With PBEsol on r2SCAN+rVV10 geometries, we obtain for a polar Pca2_1 Hf<sub>0.5</sub>Zr<sub>0.5</sub>O<sub>2</sub>(001) slab between the Ti faces of two TiN(111) electrodes shorted together (thickness 8 cation planes, ordered alloy, rock-salt TiN strained to the film's in-plane lattice, abrupt single-domain, P relative to the cubic fluorite reference, Ru in place of the metal of the top interface's first electrode plane, P oriented toward the top interface) (remark: not checked against measurements) an out-of-plane electric field in the film (negative if it opposes the polarization) of 8.3 MV/cm.

Calculations on an ordered monolayer of the carboxylic acid C7H6O2 (R-COOH → RCOO* + ½ H2, R = phenyl) on bare Ti(0001) (3.85 molecules per nm², 2 per cell) with rev-vdW-DF2 (remark: not checked against measurements; r2SCAN+rVV10's magnetism here may be an artefact) yield a work function of the uncoated surface of 4.58 eV.

With r2SCAN+rVV10//rev-vdW-DF2, we obtain for the MoF<sub>2</sub> adsorbate on a Mo/Si-terminated (110) slab of tetragonal MoSi<sub>2</sub> (remark: the same calculation in rev-vdW-DF2 missed its lab check) a formation energy (against Mo(s), HF(g) and H2(g)) of -1.60 eV.

With HSE06-D3(BJ)//r2SCAN+rVV10, we obtain for the reaction Hf* + 4 F* + 4 SiH4(g) → Hf vacancy + HfH4(g) + 4 SiH3F(g) at a top Hf atom (originally bonded to 6 F) on glassy HfF<sub>4</sub> (1.39 nm² surface cell) (remark: r2SCAN+rVV10 missed its lab check on which materials etch; one site of one small amorphous model) an overall reaction energy per atom removed of 7.54 eV.

With LAK on r2SCAN geometries, we obtain for cubic ZnS (F-43m) with Al on 3.12% of the Zn sites (8.0×10²⁰ cm⁻³) (periodic array of neutral dopants, at the undoped r2SCAN lattice, no spin-orbit coupling) (remark: not checked against measurements; the sampled k-points may miss some valleys) a Fermi level above the conduction band edge (undoped host with as many electrons in jellium) of 0.922 eV.

With HISS, we obtain for the point defect Fe<sub>Hf</sub> in ordered Hf<sub>0.5</sub>Zr<sub>0.5</sub>O<sub>2</sub> in Pc (net spin moment: 5 μB for charge +1, 6 μB for charge 0) (remark: the same atoms are lower as another defect; the spin is unsure; such values missed their lab check) an emission width at 0 K (electron capture at charge +1) of 0.64 eV.

Calculations on the reaction CH3CH2OH* → CH2CH2OH* + H* on Ir(111) precovered with 1.9 (MeCp) per nm² (1.61 nm² cell) with RPBE//rev-vdW-DF2 (remark: it binds differently on the clean surface; the clean surface's cell may differ in width) yield an energy of the transition state less that on the clean surface, both relative to the gas of 0.60 eV.

With PBE0-D4//rev-vdW-DF2, we obtain for gaseous AlC8H22N3 in the saturated vapor over solid Al2(NHtBu)2(NMe2)4 (crystal of discrete molecules packed in P21/c, 2 f.u. in the primitive cell) (remark: the same calculation in rev-vdW-DF2 missed its lab check on differences between like compounds; melting and decomposition are ignored; this method overstates metal-organics' vapor pressures, on average over tenfold) a mole fraction (at the temperature where the vapor pressure is 1 Torr) of 1.4e-11.

With r2SCAN+rVV10, we obtain for a loss peak (mostly the O-H stretch of OH bonded to Ga) in the infrared difference spectrum (after less before, reacting groups only, field normal to the surface, 20 cm-1 line width) of the step O-AlCl2* + H2O → O-AlCl(OH)* + HCl (earlier: AlCl3 monomer binds at O-H and loses Cl as HCl) on amorphous InGaZnO<sub>4</sub> with 6.9 OH/nm² (cell area 1.2 nm²) (remark: such values missed their lab check in r2SCAN+rVV10; one small patch, and a learned potential made the glass; noisy force constants; the product may have lower forms) a harmonic wavenumber of 3813 cm-1.

Calculations on Cd substituting for Ga at the Sb core of a 30° Shockley partial in GaSb (gallium antimonide) in F-43m (Burgers vector 1/6⟨112⟩, line along ⟨110⟩, glide plane (111), core structure: glide set, with its core atoms paired along the line, one defect per 17.3 Å of line) with r2SCAN meta-GGA yield a distance from Cd to its nearest atom (in the bulk, charge -1) of 2.75 Å and a Löwdin charge of Cd (in the bulk, charge -1) of 1.20 e.

With r2SCAN-D4//ωB97X-D3(BJ), we obtain for the gas-phase protolysis Rh(CH3O)2F4 + CH3OH → Rh(CH3O)3F3 + HF (remark: the same calculation in ωB97M-V missed its lab check on activation energies) an activation enthalpy at 298 K (from separated reactants, quartet path) of 71.1 kJ/mol.

With r2SCAN molecular dynamics, we obtain for the recoil ejection of AlF from the surface of AlN(0001), with NH2 on three in four of the top Al atoms and NH3 on the rest, then modified (NH2 replaced by F: 1.0 per nm²) (AlF with 3 Al-N bonds to the surface given 15.69 eV of translational energy straight out along the normal, its Al starting 2.52 Å under the highest atom, single run in a 1.00 nm² cell at 0 K) (remark: may be off, as the trajectory didn't conserve energy well) an angle of its flight from the normal (as the AlF(NH2)2 comes clear) of 23 degrees, a kinetic energy of its lateral motion (as the AlF(NH2)2 comes clear) of 0.20 eV, a kinetic energy of its rotation and vibration (as the AlF(NH2)2 comes clear) of 0.82 eV, a kinetic energy of the slab (as the AlF(NH2)2 comes clear) of 2.52 eV and a largest displacement in the slab (as the AlF(NH2)2 comes clear) of 1.42 Å.

Calculations on the point defect Ni<sub>Si</sub> in 3C-silicon carbide in F-43m (3C polytype, charge -1, spin 3/2, about Td symmetry, nucleus: Ni with 4 C at 1.98 Å, part of the defect and with the most spin) with DD-PBE0 on HSE06 geometries (remark: transition-metal guests' couplings missed their lab check; much of the isotropic part may be the PAW potential's error; the orbital term is left out, and may be large) yield an isotropic ⁶¹Ni hyperfine coupling a of 33.9 MHz.

Calculations on an O atom (bonded to 2 In and 1 Zn; 3.81 Å from the defect) at interstitial H (charge -1; as H on metal; nearest metals In at 2.0 Å, In at 2.0 Å, Ga at 2.6 Å, Zn at 3.2 Å and In at 3.3 Å) in amorphous mixed oxide of indium, gallium and zinc in the atomic proportions 2:3:1 with r2SCAN meta-GGA (remark: such values missed their lab check; a learned potential made the glass; usually not the lowest form at this charge) yield a quadrupole coupling C_Q of ¹⁷O of 5.82 MHz and a field-gradient asymmetry η of 0.41.

With HSE06 hybrid DFT, we obtain for the point defect Sn<sub>As</sub> in GaAs (gallium(III) arsenide) (remark: a charge may not be stable; not checked against measurements) an emission width at 300 K (electron capture at charge 0) of 0.28 eV.

With rev-vdW-DF2, we obtain for the reaction Al(C2H5)3* → Al(C2H5)2* + C2H5* on Al-terminated γ-TiAl(110) precovered with 3.7 N(CH3)2 per nm² (surface cell area 1.37 nm²) (remark: the barrier may be far too high, as the path may not begin at the reactant's lowest pose; the layer rearranges into a higher form than its reference, and a lower one may exist; getting through the layer probably has a higher barrier) a Al-C distance in the transition state (breaking bond) of 2.79 Å, a magnitude of the transition state's imaginary frequency (rigid slab) of 100 cm-1, a net Bader charge on the adsorbate in the transition state of -0.76 e and a zero-point correction to the forward barrier of 0.00 eV.

Calculations on the etch step SOCl2(g) → Cl (on 1 Mg) + SOCl (on 2 Mg and 1 O), with the surface's Mg-O parted (SOCl2 breaking its S-Cl bond) on MgO(100) (clean surface) (1.41 nm² surface cell) with r2SCAN+rVV10 yield a Cl-S distance at the transition state (a bond that the reaction breaks) of 2.58 Å.

Calculations on a Ga atom (bonded to 4 O; 3.93 Å from the defect) at two interstitial H from a split H2 (charge 0; as one H on metal and a hydroxyl; the metals nearest to either H are Ga at 1.6 Å, Ga at 2.4 Å, Ga at 2.5 Å, Zn at 2.8 Å and Ga at 3.0 Å) in amorphous oxide of Ga and Zn in the atomic ratio 5:1 with HSE06 on r2SCAN geometries (remark: such values missed their lab check; a learned potential made the glass) yield a quadrupole coupling C_Q of ⁷¹Ga of 22.4 MHz.

With HSE06 hybrid DFT, we obtain for the Hf<sub>Si</sub>–C<sub>Si</sub> complex in beta-silicon nitride in P6<sub>3</sub>/m (net magnetization 1 μB (q = +1), 0 μB (q = 0), metastable geometry for q = +1) (remark: from an extrapolated curve; such barriers missed their lab check, and real ones can be far lower) a classical capture barrier from the configuration-coordinate curves (hole capture at charge 0) of 0.12 eV and a Marcus capture barrier (hole capture at charge 0) of 0.13 eV.

With HSE06-D3(BJ)//r2SCAN+rVV10, we obtain for the etch step (*Si)2(*SiH)Si• + SF4(g) → (*Si)2(*SiH)SiF + SF3(g) (the dangling bond taking F from SF4) on Si(100)(2×1) with two H atoms per dimer (one on each Si) (1.18 nm² surface cell) (remark: not checked against measurements; a structure isn't fully relaxed) a reaction energy (from the separated reactants to the separated products) of -1.65 eV.

Calculations on the point defect O<sub>Te</sub> in ordered Mg<sub>0.75</sub>Cd<sub>0.25</sub>Te in P-43m (chemically ordered alloy) with G0W0 from r2SCAN + r2SCAN+rVV10 relaxation energies (remark: spin-orbit coupling matters here, and is left out; a charge may not be stable; may be too deep; the host's gap may be too narrow; not converged with the cell's size; not checked against measurements) yield a transition level above valence band (-1/-2) of 2.93 eV.

Calculations on an O atom (bonded to 1 In and 3 Zn; 2.98 Å from the defect) at an O vacancy with one H 3.6 Å away (charge -1; as H on metal; the missing O was bonded to 3 In and 1 Ga; the metals nearest to the vacant site are Zn at 1.5 Å, Ga at 1.6 Å, In at 2.5 Å, Zn at 2.8 Å and Zn at 3.5 Å) in amorphous mixed oxide of indium, gallium and zinc in the atomic proportions 3:1:2 with r2SCAN meta-GGA (remark: not checked against measurements; a learned potential made the glass; it may ionize in a larger cell; metals trap two of the electrons, and in HSE06 such forms are almost never as stable as charge +1; without the cell's charged background, about 0.2 eV higher per unit of positive charge; with the core hole its sign may differ) yield an initial-state O 1s binding-energy shift (relative to its element's mean in the defect-free film) of 0.17 eV and an initial-state O 1s binding-energy shift (relative to the same atom without the defect) of 0.04 eV.

With r2SCAN+rVV10 + harmonic transition-state theory on rescaled r2SCAN geometries and vibrations, we obtain for Ar migration by the interstitial mechanism in Ru2Al3 in I4/mmm (in the fastest direction, within the (001) plane) (remark: not checked against measurements; the small cell strains the interstitial, raising its energy; the small cell strains the saddle, raising its energy; a lower path may have been missed; most of the impurity would be trapped at vacancies, so a measured diffusivity would be lower) a log10 of the diffusivity in m²/s (100 °C) of -16.8, a log10 of the diffusivity in m²/s (400 °C) of -12.3, a log10 of the diffusivity in m²/s (800 °C) of -10.2, an activation energy of diffusion (Arrhenius slope at 400 °C) of 0.74 eV and a log10 of the diffusion prefactor D0 in m²/s (400 °C) of -6.7.

With LAK on r2SCAN geometries, we obtain for an O atom (bonded to 4 In; 3.44 Å from the defect) at an O vacancy holding one H (charge +1; as H on metal; the missing O was bonded to 1 In and 2 Ga; nearest metals Ga at 1.9 Å, Ga at 2.5 Å, In at 2.6 Å, In at 2.9 Å and Ga at 3.6 Å) in amorphous oxide of In and Ga in the atomic ratio 2:1 (remark: such values missed their lab check; a learned potential made the glass) a quadrupole coupling C_Q of ¹⁷O of 2.96 MHz.

With LAK with a full core hole on r2SCAN geometries, we obtain for the mean spectrum of 8 random O atoms in amorphous oxide of Ga and Zn in the atomic ratio 1:2 (quenched sample no. 2, free of defects, convolved with a 1 eV broadening function, energies calibrated on the observed peak of ZnO) (remark: not checked against measurements; a learned potential made the glass) a peak cross-section of the O K-edge absorption (the only peak) of 1.09 Mb.

With r2SCAN meta-GGA, we obtain for the v<sub>O</sub>–Ca<sub>Ga</sub> complex in monoclinic gallium(III) oxide (charge +1, on the Ga site with 4 O at 1.84 to 1.87 Å, the O site with 3 Ga at 1.84 to 1.94 Å and the Ga site with 6 O at 1.94 to 2.07 Å, atom: O with 2 Ga at 1.80 to 1.89 Å and 1 Ca at 2.17 Å, 2.2 Å from the defect) a Bader charge of O (ground state) of -1.32 e and a change in the Bader charge of O (from the perfect crystal) of -0.02 e.

With B3LYP-D4/C-PCM, we obtain for the first saddle point along the W–O bond-breaking path for WO<sub>2</sub>(OH)-OWO<sub>2</sub>OH (WO<sub>3</sub> cluster model) + Cl⁻ in water (3 further explicit waters, etchant at 1 mol/L, a path on which the metal first binds the new group; at this point: W-Cl forms) a magnitude of the imaginary frequency of 41 cm-1.

Calculations on the Ti<sub>Hf</sub>–F<sub>O</sub> complex in HfO<sub>2</sub> (hafnia) in Pca2<sub>1</sub> (charge -1, spin 1, on the O site with 3 Hf at a mean 2.10 Å, about C1 symmetry, nucleus: Ti with 6 O at 2.16 to 2.39 Å and 1 F at 2.20 Å, part of the defect and with the most spin) with r2SCAN on HSE06 geometries (remark: transition-metal guests' couplings missed their lab check; much of the isotropic part may be the PAW potential's error; the electron may be partly the host's own; the orbital term is left out, and may be large; in a test radical the isotropic part was over 25% off the all-electron value) yield an isotropic ⁴⁷Ti hyperfine coupling a of 21.9 MHz.

With r2SCAN on HSE06 geometries, we obtain for a technetium atom occupying a zinc lattice site in zincite (zinc oxide) (charge +2, spin 1/2, about Cs symmetry, nucleus: Zn with 4 O at 1.92 to 2.10 Å, 3.04 Å from the atom with the most spin, mean of 2 alike) (remark: the ground state is unsure) a quadrupole coupling eQVzz/h of ⁶⁷Zn of 30.6 MHz and a net spin on the atom (in its Voronoi cell) of 0.002 electrons.

Calculations on the reaction In(CH3)3(g) → In(CH3)2* + CH3* (dissociative adsorption; In(CH3)2 goes to the Sb atom and CH3 to the Al atom) at two bonded surface atoms (bare Al and bare Sb) on clean AlSb(110) (1.61 nm² cell) with r2SCAN+rVV10 (remark: this method missed its lab check on barriers; a lower path may exist; no saddle was found) yield an activation barrier (from the start of the path) of 0.00 eV.

Calculations on a Ga atom (bonded to 4 O; 3.36 Å from the defect) at an O vacancy holding one H (charge -1; as H on metal; the missing O was bonded to 2 Ga and 1 Zn; nearest metals Ga at 1.5 Å, Ga at 1.6 Å, Zn at 2.0 Å, Ga at 3.5 Å and Zn at 3.5 Å) in amorphous mixed oxide of indium, gallium and zinc in the atomic proportions 1:3:2 with LAK on r2SCAN geometries (remark: such values missed their lab check; a learned potential made the glass; metals trap two of the electrons, and in HSE06 such forms are almost never as stable as charge +1) yield a quadrupole coupling C_Q of ⁷¹Ga of -20.7 MHz.

With optB86b-vdW on r2SCAN geometries, we obtain for Au on Nb's site in NbC in Fm-3m (rich limits set by the pure elements or spontaneous vacancies, ignoring other compounds) (remark: not checked against measurements) a solution energy (Nb-rich, Au from bulk Au) of 5.56 eV and a solution energy (C-rich, Au from bulk Au) of 5.43 eV.